Calculated properties

TASK predicts that Ba3OSb2 (space group Pbam, No. 55) has a calculated E_gap of 1.23 eV.